clean copper (111) surface, reaction MoO2Cl2 → MoO2Cl* + Cl* at a full inhibitor layer of acetic acid (bound by AcOH → C2H3O2* + ½ H2; 6.7 per nm²), 1.48 nm² cell | rev-vdW-DF2//r2SCAN+rVV10 (remark: not checked against measurements; from a constrained structure, not a true saddle; the inhibitors move aside, over an unknown barrier; the top may be a constrained point on the way into the layer) | transition-state energy relative to the separated reactants 0.23 eV | change in transition-state energy due to the inhibitor (inhibited − uninhibited, most favorable site on each) 0.99 eV
clean ruthenium (0001) surface, reaction Ru(chd)(CO)3 → Ru(chd)(CO)2* + CO* (Ru(chd)(CO)3 = tricarbonyl(1,3-cyclohexadiene)ruthenium) at a full inhibitor layer of bis(dimethylamino)dimethylsilane (bound by SiMe2(NMe2)2 → SiC6H17N2* + ½ H2; 1.9 per nm²), 1.57 nm² cell | r2SCAN+rVV10 (remark: not checked against measurements; the inhibitors move aside, over an unknown barrier; the top may be a constrained point on the way into the layer) | transition-state energy relative to the separated reactants 0.35 eV | change in transition-state energy due to the inhibitor (inhibited − uninhibited, most favorable site on each) 4.42 eV
borophosphosilicate glass with a 3:2:14 molar ratio of boron to phosphorus to silicon (model composition Si28B6P4O75), reaction P=O + H2O → P(OH)-OH of one molecule with one P=O bond, at one 1.45 Å bond picked as typical, with the attacked P bonded to O at 1.45, O at 1.57, O at 1.57 and O at 1.58 Å, and the double bond's O to P at 1.45 Å, the 2nd of 2 such | r2SCAN on r2SCAN+rVV10 geometries (remark: barely checked against measurements; the glass is a bond-switching model; probably about 0.2 eV too low, to judge by coupled cluster on molecules) | energy of the transition state with respect to the separated reactants (free molecule and glass) 1.07 eV | transition-state energy above the molecule's lowest state beside the bond 1.70 eV
amorphous Si3N4 with surface densities of 4.3 NH2 and 4.3 NH per nm², reaction N-H* + HfCp(NMe2)3 → N-Hf(C5H5)(NMe2)2* + HNMe2 (HfCp(NMe2)3 = (cyclopentadienyl)tris(dimethylamido)hafnium) at a full inhibitor layer of acetylacetone (enol) (bound by Hacac + NH2* → C5H7O2* + NH3; 3.4 per nm²), less one molecule per cell,, 1.16 nm² cell | HSE06-D3(BJ)//r2SCAN+rVV10 (remark: not checked against measurements; from a constrained structure, not a true saddle; its edge-sharing tetrahedra may be unusually reactive; one patch of a glass that a learned potential made; the slab has a lower form) | transition-state energy relative to the separated reactants 1.50 eV | reaction barrier from the adsorbed state 2.38 eV | change in transition-state energy due to the inhibitor (inhibited − uninhibited, most favorable site on each) 2.09 eV
amorphous SiO2 surface bearing 4.1 OH groups per nm², reaction O-H* + Ru(EtCp)2 → O-Ru(EtCp)* + EtCpH (Ru(EtCp)2 = bis(ethylcyclopentadienyl)ruthenium) at a full inhibitor layer of benzotriazole (bound by benzotriazole + OH* → C6H4N3* + H2O; 2.1 per nm²), less one molecule per cell,, 1.45 nm² cell | rev-vdW-DF2//r2SCAN+rVV10 (remark: not checked against measurements; one patch of a glass that a learned potential made; the reference layer relaxed to a lower form; the slab has a lower form) | transition-state energy relative to the separated reactants 0.83 eV | reaction barrier from the adsorbed state 1.64 eV | reaction energy with the products still adsorbed, referenced to the separated reactants 0.23 eV | reaction energy including product desorption, relative to the separated reactants 1.54 eV
fluorinated silica glass (SiOF) at 7 at.% F (simulated as Si36F8O68), reaction Si-O + HCl → Si-Cl + H-O of one molecule with one Si-O bond, at one 1.63 Å bond picked for a low transition state, with the attacked Si bonded to 4 O, and the leaving O to 2 Si at an angle of 132° to the bond | rev-vdW-DF2 on r2SCAN+rVV10 geometries (remark: barely checked against measurements; the glass is a bond-switching model; probably about 0.2 eV too low, to judge by coupled cluster on molecules; the highest of 2 saddles) | energy of the transition state with respect to the separated reactants (free molecule and glass) 0.83 eV | transition-state energy above the molecule's lowest state beside the bond 1.26 eV
amorphous Al2O3 surface bearing 7.2 OH groups per nm², reaction O-H* + Hf(NMe2)4 → O-Hf(NMe2)3* + HNMe2 (Hf(NMe2)4 = tetrakis(dimethylamido)hafnium) at a full inhibitor layer of bis(dimethylamino)dimethylsilane (bound by SiMe2(NMe2)2 + H* → SiC4H12N* + C2H7N; 1.8 per nm²), less one molecule per cell,, 1.11 nm² cell | rev-vdW-DF2//r2SCAN+rVV10 (remark: not checked against measurements; one patch of a glass that a learned potential made; the slab has a lower form) | transition-state energy relative to the separated reactants -1.32 eV
clean tungsten (110) surface, reaction Hf(NEtMe)4 → Hf(NEtMe)3* + NEtMe* (Hf(NEtMe)4 = tetrakis(ethylmethylamido)hafnium) at a full inhibitor layer of butylphosphonic acid (bound by BuPO3H2 → PC4H10O3* + ½ H2; 5.4 per nm²), less one molecule per cell,, 1.48 nm² cell | rev-vdW-DF2//r2SCAN+rVV10 (remark: not checked against measurements; a surface atom is drawn up, over an unknown barrier; from a constrained structure, not a true saddle; its electronic state is in doubt; the inhibitors move aside, over an unknown barrier; the reference layer relaxed to a lower form) | transition-state energy relative to the separated reactants 11.42 eV | reaction barrier from the adsorbed state 12.02 eV | change in transition-state energy due to the inhibitor (inhibited − uninhibited, most favorable site on each) 14.12 eV
amorphous HfO2 surface bearing 6.7 OH groups per nm², reaction O-H* + HfCp(NMe2)3 → O-Hf(C5H5)(NMe2)2* + HNMe2 (HfCp(NMe2)3 = (cyclopentadienyl)tris(dimethylamido)hafnium) at a full inhibitor layer of methanesulfonic acid (bound by MeSO3H + OH* → CH3SO3* + H2O; 4.2 per nm²), less one molecule per cell,, 1.19 nm² cell | rev-vdW-DF2//r2SCAN+rVV10 (remark: not checked against measurements; a spectator ligand has slipped on or left its metal; an unconfirmed saddle; one patch of a glass that a learned potential made; the reference layer relaxed to a lower form) | transition-state energy relative to the separated reactants 0.83 eV | reaction barrier from the adsorbed state 1.57 eV | change in transition-state energy due to the inhibitor (inhibited − uninhibited, most favorable site on each) 2.23 eV
bare TiN(100), reaction [C4H9S]* + MoCl5 → Cl* + [C4H9S]MoCl4* at a full inhibitor layer of butanethiol (bound by BuSH → C4H9S* + ½ H2; 5.6 per nm²), 1.78 nm² cell | rev-vdW-DF2//r2SCAN+rVV10 (remark: not checked against measurements; from a constrained structure, not a true saddle; the reference layer relaxed to a lower form; the top may be a constrained point on the way into the layer) | transition-state energy relative to the separated reactants 1.51 eV
vitreous Al2SiO5, reaction Si-O + HF → Si-F + H-O of one molecule with one Si-O bond, mean over 2 typical bonds | r2SCAN on r2SCAN+rVV10 geometries (remark: barely checked against measurements; a learned potential made the glass; probably about 0.2 eV too low, to judge by coupled cluster on molecules; the search is unsure in glasses with a metal; the molecule may have easier ways to react; at some sites it includes a lasting rearrangement of the glass) | energy of the transition state with respect to the separated reactants (free molecule and glass) 1.13 eV
clean molybdenum (110) surface, reaction Hf(MeCp)2Me(OMe) → Hf(MeCp)2(OMe)* + Me* (Hf(MeCp)2Me(OMe) = methoxo(methyl)bis(methylcyclopentadienyl)hafnium), 1.12 nm² cell | rev-vdW-DF2//r2SCAN+rVV10 (remark: r2SCAN+rVV10 missed its lab check on barriers) | transition-state energy relative to the separated reactants -1.44 eV